Simulation summary

Task: estimate the TM result for the neutral Cd vacancy (V_Cd) (site 1 of 4) in monoclinic MgCd2Te3 (Cm) (36-atom simulation cell) (remark: doubtful: the moment doesn't fit the electron count, so bands are partly filled on this k-mesh).
Answer: net μ_spin per cell 0.998 μB and maximum site-projected spin moment 0.154 μB

Q: What does r²SCAN+D3(BJ)+SOC give for a neutral Cu interstitial (Cu_i) in monoclinic ordered GaTe0.375Se0.625 (Cm) (32-site supercell, all Δμ = 0 relative to the elemental phases) (remark: doubtful: it includes the strain energy of another functional's geometry)?
A: The energy of formation is 1.94 eV.

Q: What does LAK give for the neutral Ti vacancy (V_Ti) (site 3 of 5) in monoclinic BaTi5O11 (P2_1/c) (68-atom simulation cell)?
A: The net μ_spin per cell is 2 μB and the maximum site-projected spin moment is 0.784 μB.

Q: What does LDA give for the tetragonal CaNiSb2 (100) surface (P4/nmm) (4.3-Å-thick slab)?
A: The WF is 4.59 eV.